Simulation summary

1. a-In–Ga–Zn–O with cation ratio In:Ga:Zn = 1:3:6, O atom (neighbours Zn at 1.98 Å (which has 4 O), Zn at 1.99 Å (4 O), Zn at 2.01 Å (4 O), In at 2.18 Å (3 O); 1.54 Å from the defect) at an O vacancy (charge 0; the missing O was bonded to 1 In, 1 Ga and 2 Zn; nearest metals In at 1.6 Å, Ga at 1.9 Å, Zn at 2.1 Å, Zn at 2.1 Å and Zn at 3.5 Å), spectrum broadened by 1 eV, photon energies calibrated using the experimental ZnO peak: r2SCAN with half a core hole (remark: not checked against measurements; a learned potential made the glass) O K-edge XAS peak cross-section (1st of 3 peaks) 1.36 Mb, O K-edge XANES peak height (absolute cross section, 2nd of 3 peaks) 0.64 Mb, O K-edge XANES peak cross-section (peak 3 of 3) 0.53 Mb
2. amorphous InZnO_x (In/Zn = 1/5), O atom (neighbours Zn at 1.90 Å (which has 3 O), Zn at 1.92 Å (4 O), Zn at 2.01 Å (4 O), Zn at 2.04 Å (4 O); 2.4 Å from the defect) at an O vacancy (charge +2; the missing O was bonded to 4 Zn; nearest metals Zn at 1.9 Å, Zn at 2.3 Å, Zn at 2.3 Å, Zn at 2.6 Å and Zn at 3.1 Å), spectrum broadened by 1 eV, photon energies calibrated using the experimental ZnO peak: LAK with a full core hole on r2SCAN geometries (remark: not checked against measurements; a learned potential made the glass) O K-edge XAS peak cross-section (1st of 3 peaks) 0.89 Mb, O K-edge XANES peak height (absolute cross section, 2nd of 3 peaks) 0.73 Mb, O K-edge XANES peak cross-section (peak 3 of 3) 0.55 Mb
3. amorphous InGaO_x (In/Ga = 1/1), O atom (neighbours Ga at 1.92 Å (which has 4 O), In at 2.15 Å (5 O), In at 2.25 Å (6 O), In at 2.34 Å (6 O); 3.96 Å from the defect) at an O vacancy (charge +2; the missing O was bonded to 1 In and 2 Ga; nearest metals Ga at 2.1 Å, In at 2.3 Å, Ga at 2.4 Å, Ga at 3.0 Å and In at 3.5 Å), spectrum broadened by 1 eV, photon energies calibrated using the experimental ZnO peak: r2SCAN with half a core hole (remark: not checked against measurements; a learned potential made the glass) O K-edge XAS peak cross-section (1st of 2 peaks) 0.83 Mb, O K-edge XANES peak height (absolute cross section, 2nd of 2 peaks) 1.28 Mb
4. a-In–Ga–Zn–O with cation ratio In:Ga:Zn = 3:1:1, O atom (neighbours Ga at 1.94 Å (which has 4 O), Zn at 2.06 Å (4 O), In at 2.20 Å (5 O), In at 2.40 Å (5 O); 2.63 Å from the defect) at an O vacancy (charge +2; the missing O was bonded to 3 In; nearest metals In at 2.2 Å, In at 2.5 Å, In at 3.1 Å, Ga at 3.5 Å and In at 3.5 Å), spectrum broadened by 1 eV, photon energies calibrated using the experimental ZnO peak: r2SCAN with half a core hole (remark: not checked against measurements; a learned potential made the glass) O K-edge XAS peak cross-section (1st of 2 peaks) 1.13 Mb, O K-edge XANES peak height (absolute cross section, 2nd of 2 peaks) 0.77 Mb
5. amorphous In-Zn oxide (In:Zn = 5:1), O atom (neighbours In at 2.10 Å (which has 5 O), In at 2.16 Å (6 O), In at 2.23 Å (6 O), In at 2.38 Å (6 O)), defect-free, quenched sample 7, rearranged to a lower form, 1 eV broadening, energy scale calibrated to ZnO's measured peak: r2SCAN with a full core hole (remark: not checked against measurements; a learned potential made the glass) O K-edge XAS peak cross-section (1st of 3 peaks) 0.96 Mb, O K-edge XANES peak height (absolute cross section, 2nd of 3 peaks) 0.90 Mb, O K-edge XANES peak cross-section (peak 3 of 3) 0.54 Mb
6. amorphous InGaO_x (In/Ga = 1/2), O atom (neighbours Ga at 1.88 Å (which has 4 O), Ga at 1.94 Å (4 O), In at 2.23 Å (6 O), In at 2.31 Å (6 O)), defect-free, melt-quenched sample 3, broadened by 1 eV, energy scale aligned to the experimental peak of ZnO: r2SCAN with half a core hole (remark: not checked against measurements; a learned potential made the glass) O K-edge XAS peak cross-section (1st of 2 peaks) 1.19 Mb, O K-edge XANES peak height (absolute cross section, 2nd of 2 peaks) 1.25 Mb
7. amorphous InGaZnO4 with a low mass density of 5.53 g cm⁻³, O atom (neighbours Zn at 1.87 Å (which has 4 O), In at 2.03 Å (4 O), In at 2.08 Å (5 O)), defect-free, melt-quenched sample 6, broadened by 1 eV, energy scale aligned to the experimental peak of ZnO: r2SCAN with half a core hole (remark: not checked against measurements; a learned potential made the glass) O K-edge XAS peak cross-section (1st of 4 peaks) 0.96 Mb, O K-edge XANES peak height (absolute cross section, 2nd of 4 peaks) 0.87 Mb, O K-edge XANES peak cross-section (peak 3 of 4) 1.05 Mb, cross section at the 4th of 4 maxima in the O K-edge XANES 0.48 Mb
8. amorphous In-Ga-Zn oxide (In:Ga:Zn = 5:1:3), O atom (neighbours Zn at 1.99 Å (which has 3 O), In at 2.13 Å (5 O), In at 2.25 Å (6 O), In at 2.41 Å (5 O); 2.51 Å from the defect) at an O vacancy (charge 0; the missing O was bonded to 2 In and 2 Zn; nearest metals Zn at 1.6 Å, Zn at 1.7 Å, In at 2.0 Å, In at 2.3 Å and Ga at 3.3 Å), 1 eV broadening, energy scale calibrated to ZnO's measured peak: r2SCAN with half a core hole (remark: not checked against measurements; a learned potential made the glass; the structure isn't a minimum in HSE06) O K-edge XAS peak cross-section (1st of 2 peaks) 0.85 Mb, O K-edge XANES peak height (absolute cross section, 2nd of 2 peaks) 1.12 Mb